Calculated properties

| Formula | Symmetry | System | Method | Remark | Result |
|---|---|---|---|---|---|
| polar orthorhombic (Pca21) ZrO2 with Mg on 6.25% of the cation sites and Nb on 12.5% of the cation sites | - | stress-free, one quasi-random Zr26Nb4Mg2O64 cell | DFT (LDA) | not checked against measurements | a-axis length 5.194 Å; b 4.984 Å; c lattice parameter 5.009 Å |
| amorphous InGaZnO4 with 6.9 OH/nm² | - | band of the bend of OH bonded to Ga and In (one mode per cell) at the reacting site after the step O-HfCl3* + H2O → O-HfCl2(OH)* + HCl (earlier: HfCl4 binds at O-H and loses Cl as HCl), A_cell = 1.2 nm² | r²SCAN+rVV10 | not checked against measurements; one small patch, and a learned potential made the glass; other bonds also changed, which the equation doesn't show; the product may have lower forms | out-of-plane IR intensity per cell 0.0 km/mol |
| diffusion of the pair of substitutional Mn and a vacancy on Al sites in bulk θ-CuAl2 | - | - | DFT (r2SCAN) | not checked against measurements | migration barrier Em 0.83 eV |
| surface reaction NH2(a) → NH(a) + H(a) on Mo(321) at a pre-existing NH coverage of 14.4 nm⁻² | - | lateral cell area: 1.11 nm² | optB88-vdW//rev-vdW-DF2 | the same calculation in rev-vdW-DF2 missed its lab check on clean surfaces' barriers; the barrier may be too high, as the path starts above the reactants' lowest state; the layer rearranges into a higher form than its reference, and a lower one may exist; the search may have missed a lower arrangement of the layer | activation energy from the adsorbed reactant 1.78 eV; reverse barrier height, Eb,rev, from products at infinite separation on the surface 1.65 eV; transition-state destabilisation relative to the clean surface, both energies referenced to the gas (positive = less stable) 1.08 eV |
| a-In-Al-O (In:Al = 2:1) containing an H_i defect | - | averaged over sites | DFT (r2SCAN) | a learned potential made the glass; not checked against measurements; the RPA puts such levels lower in energy; some of its traps are shallow in r2SCAN, and may ionise in a larger cell | trap depth Ec − Et (−/+) -0.69 eV; depth of the ε(+1/-1) transition level below the CBM, after any downhill hop at each charge -0.68 eV |
| monoclinic HfO2 | P2_1/c | oxygen–zirconium defect pair (O(i)–Zr(Hf)), q = +1, S = 1/2, approximately C1 symmetry | hybrid DFT (HSE06) | this charge is never the stable one | total net spin on hafnium atoms -0.01 electrons; total net spin on oxygen atoms 1.03 electrons; total net spin on zirconium atoms -0.01 electrons |
| bare rutile GeO2(110) | - | ordered monolayer of the phosphonic acid C10H6F17O3P (R-PO(OH)2 → RPO3H* + H*, R = 1H,1H,2H,2H-perfluorodecyl, H* on a surface anion), 3.74 molecules per nm², 2 per cell | r²SCAN+rVV10 on rev-vdW-DF2 geometries | not checked against measurements; sensitive to the slab's thickness; a proton has passed between the heads, so the equation gives their average form | ΔE_rxn per molecule (vs uncoated surface + gas, negative if favourable) -3.73 eV |
| amorphous indium gallium zinc oxide with an atomic ratio of In:Ga:Zn = 2:1:3 | - | O atom (bonded to 1 In and 3 Zn at 1.97 to 2.28 Å), no defects, quench #5 | LAK on r²SCAN geometries | such values missed their lab check; a learned potential made the glass | ¹⁷O C_Q -1.20 MHz |
| single rhodium adatom supported on monolayer PtS2 in the 1T phase | - | - | rev-vdW-DF2 | the same calculation in r2SCAN+rVV10 missed its lab check on metal adatoms | adsorption energy relative to the free atom (negative = bound) -3.392 eV |
| individual aluminum atom adsorbed on the (100) surface of copper under an equibiaxial compressive strain of 1.5% | - | - | transition-state theory on RPBE with r²SCAN+rVV10's prefactor | not checked against measurements; the prefactor is assumed, and may be tenfold off | per-path rate constant for adatom exchange with a surface atom at 25 °C 110 s⁻¹; per-path rate constant for adatom exchange with a surface atom at 100 °C 16000 s⁻¹; per-path rate constant for adatom exchange with a surface atom at 250 °C 4.7e+06 s⁻¹; per-path rate constant for adatom exchange with a surface atom at 400 °C 1.1e+08 s⁻¹ |
| [Pt(C2H7NO)2]²⁺ complex in water | - | square planar, singlet, ligand bound by 2 alcohol OH and 2 amine N, protonated at coordinated alcohol O ×2; ligand, in any protonation state: ethanolamine | ωB97M-V/SMD//B3LYP-D4 with no outer waters | - | Pt IAO atomic charge 0.81 e; mean intrinsic atomic orbital charge per ethanolamine ligand 0.60 e; maximum hydrogen IAO charge 0.448 e |
| elementary step CoCl2* → CoCl* + Cl* on CoSi(100) (Co/Si termination, H precoverage 15.4 nm⁻²) | - | lateral cell area: 1.17 nm² | harmonic transition-state theory on r²SCAN+rVV10//rev-vdW-DF2 | the same calculation in rev-vdW-DF2 missed its lab check on clean surfaces' barriers; the barrier may be too high, as the path starts above the reactants' lowest state; the energy of spin polarization is rev-vdW-DF2's; the slab's lower magnetic state isn't used; may be off by tenths of an eV, from the treatment of spin | log10 of the rate constant of the forward reaction in s⁻¹ at 200 °C 1.0; log10 of the rate constant of the forward reaction in s⁻¹ at 300 °C 3.1; log10 of the rate constant of the forward reaction in s⁻¹ at 400 °C 4.6 |
| non-crystalline In-Zn oxide of metal composition In:Zn = 2:1 | - | H atom (of a hydroxyl; nearest O at 0.995 and 1.68 Å; its O has In at 2.28 Å (which has 6 O), In at 2.36 Å (6 O), In at 2.53 Å (4 O)) at interstitial H (charge -1; as a hydroxyl; nearest metals In at 2.4 Å, In at 2.7 Å, In at 2.7 Å, In at 2.8 Å and Zn at 2.8 Å) | LAK on r²SCAN geometries | such values missed their lab check, which had only other elements; a learned potential made the glass; the structure isn't a minimum in HSE06; it may ionize in a larger cell; metals trap two of the electrons, and in HSE06 such forms are almost never as stable as charge +1 | ²H quadrupolar coupling constant (C_Q) 0.202 MHz; ηQ 0.08 |
| zinc-blende SiGe | - | mercury substitutional on silicon, an ordered alloy, charge +1, spin 3/2, about Td symmetry, nucleus: Ge with 3 Si at 2.38 Å and 1 Hg at 2.59 Å, 2.59 Å from the atom with the most spin, mean of 4 alike | PBEsol on HSE06 geometries | the ground state is unsure; probably depends on the cell's size; sensitive to the k-mesh; the isotropic part lacks core polarization | isotropic ⁷³Ge hyperfine constant -3.45 MHz; b(⁷³Ge) (hyperfine tensor with A∥ = a + 2b) -2.78 MHz |
| Si | - | bismuth–gold defect pair (Bi(Si)–Au(Si)), charge +1, spin 3/2, about C3v symmetry, nucleus: Au with 3 Si at 2.41 Å and 1 Bi at 2.75 Å, part of the defect and with the most spin | PBEsol on HSE06 geometries | transition-metal guests' couplings missed their lab check; the ground state is unsure; not a gapped ground state in this method; the orbital term is left out, and may be large | ¹⁹⁷Au Fermi contact term a_iso 19.7 MHz; ¹⁹⁷Au anisotropic hyperfine coupling b (A∥ = a + 2b) -3.82 MHz |
| SiF2N(CH3)2 adsorbed on Si-terminated Mo5Si3(110) | - | - | rev-vdW-DF2 | this method missed its lab check | formation energy against CH4(g), NH3(g), SiH4(g), HF(g) and H2(g) -2.52 eV |
| aqueous-phase scission of the germanium–selenium bond in GeH2(OH)-SeGeH3 (a molecular model for GeSe) by HBr | - | direct mechanism with no adduct intermediate, 3 additional explicit waters, preformed etchant complex at 1 mol/L | PBE0-D3(BJ)/SMD//B3LYP-D4 | this method missed its lab check; the change with temperature is unreliable; the vibrations don't confirm a saddle | base-10 logarithm of the per-bond Eyring rate in s⁻¹ at 80 °C and a pre-associated etchant concentration of 1 mol L⁻¹ 1.9 |
| non-crystalline In-Zn oxide of metal composition In:Zn = 1:2 | - | In atom (bonded to 5 O and 1 H; to 6 O without the defect; 2.13 Å from the defect) at an O vacancy holding one H (charge -1; as H on metal; the missing O was bonded to 3 In and 2 Zn; nearest metals In at 1.8 Å, Zn at 2.1 Å, In at 2.3 Å, In at 2.8 Å and Zn at 2.9 Å) | DFT (r2SCAN) | such values missed their lab check, which had only other elements; a learned potential made the glass; it may ionize in a larger cell; metals trap two of the electrons, and in HSE06 such forms are almost never as stable as charge +1 | ¹¹⁵In C_Q 184 MHz; ηQ 0.35 |
| Pca2_1 ZrO2:(La,Sc) with 3.12% La and 3.12% Sc on the cation sublattice and 1.56% charge-compensating V_O on the O sublattice | - | zero stress, single Zr30LaScO63 SQS, homogeneous polarization switching via Pbcm, O ions crossing the cation planes | r²SCAN+rVV10 | not checked against measurements | energy barrier for polarization reversal 124.5 meV per formula unit; relative energy of the reversed state (initial state = 0, dopants not redistributed) -1.9 meV per formula unit; Psp (half the switching charge along c) 65.3 μC/cm2 |
| H-covered GaP(001)-2×2 | - | neutral B atom on Ga's site, each dimer carrying one hydrogen atom, supercell area 1.18 nm² | RPBE//r²SCAN+rVV10 | r2SCAN+rVV10 missed its lab check | segregation energy from the tenth atomic layer to the second atomic layer (negative if favourable) -0.18 eV; segregation energy from the tenth atomic layer to the fourth atomic layer (negative if favourable) -0.46 eV; segregation energy from the tenth atomic layer to the sixth atomic layer (negative if favourable) -0.01 eV; segregation energy from the tenth atomic layer to the eighth atomic layer (negative if favourable) -0.11 eV |
| surface reaction SiH3Cl* → SiH2Cl* + H* over IrSi(011), Si-terminated, axes b < a < c, with a preadsorbed Si density of 7.6 per nm² | - | lateral cell area: 1.57 nm² | harmonic transition-state theory on rev-vdW-DF2 | this method missed its lab check on clean surfaces' barriers | log10 of the rate constant of the forward reaction in s⁻¹ at 200 °C 9.9; log10 of the rate constant of the forward reaction in s⁻¹ at 300 °C 10.1; log10 of the rate constant of the forward reaction in s⁻¹ at 400 °C 10.4; log10 of the reverse rate constant in s⁻¹ at 300 °C, per site at unit coverages 3.0; log10 of the reaction probability per gas-surface collision at 300 °C -1.7 |
| a-In-Ga-O (In:Ga = 1:5) containing an Cl_i defect | - | - | hybrid DFT (HSE06) | a learned potential made the glass; not checked against measurements; a lower hop is often missed; one hop doesn't show how mobile it is | SD of the lowest hop barrier over sites, Cl hopping at charge -1 0.72 eV |
| HfSiO4 (amorphous) | - | reaction Si-O + H2S → Si-SH + H-O of one molecule with one Si-O bond, for one representative 1.62 Å Si–O bond, attacked Si coordinated by 4 O, leaving O by 2 Si, Si–O–Si angle 138° | transition-state theory on r²SCAN+rVV10 | not checked against measurements; a learned potential made the glass; the search is unsure in glasses with a metal; no tunnelling or back reaction | log₁₀ k (k in s⁻¹, from the reactant complex, 400 °C) -5.5; base-10 logarithm of the per-bond reaction rate in s⁻¹ under equilibrium with the gas phase (p = 1 bar, T = 400 °C) -14.3; log₁₀ k (k in s⁻¹, from the reactant complex, 900 °C) 2.3; base-10 logarithm of the per-bond reaction rate in s⁻¹ under equilibrium with the gas phase (p = 1 bar, T = 900 °C) -6.0 |
| amorphous In-Ga oxide (In:Ga = 2:1) | - | O atom (neighbours Ga at 1.97 Å (which has 5 O), In at 2.17 Å (6 O), Ga at 2.18 Å (5 O), In at 2.19 Å (7 O)), defect-free, quenched sample 5, 1 eV broadening, energy scale calibrated to ZnO's measured peak | LAK with a full core hole on r²SCAN geometries | such values missed their lab check; a learned potential made the glass | E_onset (O K-edge, σ = 0.25 Mb) 531.78 eV; absorption-weighted mean photon energy ⟨E⟩ at the O K edge from 528 to 548 eV 538.61 eV; energy of the 1st of 3 peaks in the oxygen K-edge X-ray absorption spectrum 533.5 eV; E_peak (O K-edge XAS, 2nd of 3 peaks) 536.5 eV; O K-edge photoabsorption peak location (no. 3 of 3) 541.2 eV |
| sixfold-coordinated site on GaF3(01-12) | - | reaction Ga(hfac)2* + F* + Hhfac(g) → Ga(hfac)3* + HF(g) at a top Ga atom (originally bonded to 6 F), A = 2.01 nm² per surface cell | RPBE//r²SCAN+rVV10 | not checked against measurements; a state may be metastable | ΔE of ligand uptake 0.66 eV |
| MgO | - | carbon substitutional on oxygen, q = -2 | PBEsol (partly with r²SCAN force constants) + T-matrix | not checked against measurements; the defect's scattering is probably a little low; a charged defect's resonance can depend on the cell's size | lowest resonant phonon-scattering frequency, sharp or broad, from the scattering phase shifts 7.0 THz |
| reaction AlH2(Me-amd)* → AlH(Me-amd)* + H* on Al-terminated Ni2Al3(10-11) | - | Me-amd: N,N'-dimethylacetamidinate | harmonic transition-state theory on RPBE//rev-vdW-DF2 | - | log10 of the rate constant of the forward reaction in s⁻¹ at 200 °C 9.0; log10 of the rate constant of the forward reaction in s⁻¹ at 300 °C 9.8; log10 of the rate constant of the forward reaction in s⁻¹ at 400 °C 10.4; log10 of the reverse rate constant in s⁻¹ at 300 °C, per site at unit coverages 7.0; log10 of the reaction probability per gas-surface collision at 300 °C -0.9 |
| non-crystalline In-Ga oxide of metal composition In:Ga = 1:2 | - | O atom (of a hydroxyl; neighbours Ga at 2.00 Å (which has 5 O), In at 2.19 Å (5 O), In at 2.40 Å (6 O); H at 0.986 Å; 0.99 Å from the defect) at interstitial H (charge +1; as a hydroxyl; nearest metals Ga at 2.5 Å, In at 2.6 Å, Ga at 2.6 Å, In at 2.7 Å and In at 2.9 Å) | DFT (r2SCAN) | such values missed their lab check; a learned potential made the glass | ¹⁷O C_Q -4.54 MHz; ηQ 0.84 |
| layered hexagonal (held flat) AlN with Zn on 16.7% of the cation sites and Zr on 16.7% of the cation sites | - | clamped to the wurtzite phase's (0001) plane at 0% biaxial strain, one quasi-random Al32Zn8Zr8N48 cell | DFT (LDA) | not checked against measurements | a-axis length 3.200 Å; c lattice parameter 4.577 Å |
| (10-10) surface of AlN with one NH2 group bonded to each outermost aluminum and one hydrogen atom to each outermost nitrogen | - | band of the antisymmetric N-H stretch of hydrogen-bonded NH2 bonded to Al and Hf (one mode per cell) at the reacting site after the step N-H* + N-Hf(NH2)3* → (N)2Hf(NH2)2* + NH3 (earlier: HfCl4 binds at N-H and loses Cl as HCl, then NH3 replaces the grafted group's Cl with NH2, releasing HCl (three times)), A_cell = 0.9 nm² | rev-vdW-DF2 | not checked against measurements; the product may have lower forms | out-of-plane IR intensity per cell 0.3 km/mol |
| surface-fluorinated rutile-type SnO2(110) with an areal F density of 9.3 nm⁻² | - | reaction Sn* + 4 F* + 2 PEt3(g) → Sn vacancy + SnF4(PEt3)2(g) at a top Sn atom (originally bonded to 5 O and 1 F), A = 1.29 nm² per surface cell | HSE06-D3(BJ)//r²SCAN+rVV10 | not checked against measurements; sensitive to the slab's thickness | overall reaction energy per removed atom 2.85 eV |
| gaseous SbH2Et | - | name: ethyldihydridoantimony | binary-encounter-Bethe (BEB) theory on G0W0 levels//ωB97X-D3(BJ) | not checked against measurements | electron-impact TICS at 70 eV 11.9 Å²; electron-impact TICS at 100 eV 11.1 Å²; electron-impact TICS at 200 eV 8.34 Å²; electron-impact TICS at 500 eV 4.68 Å²; electron-impact TICS at 1000 eV 2.78 Å² |